Calculated properties

[HSE06 on r2SCAN geometries] amorphous Ga-Zn-O with Ga:Zn = 2:1, Ga atom (bonded to 4 O; 3.34 Å from the defect) at an O vacancy (charge 0; the missing O was bonded to 2 Ga and 1 Zn; nearest metals Ga at 1.5 Å, Ga at 1.5 Å, Zn at 2.3 Å, Ga at 2.9 Å and Ga at 3.3 Å) (remark: such values missed their lab check; a learned potential made the glass): C_Q (e²qQ/h) of ⁷¹Ga = -14.0 MHz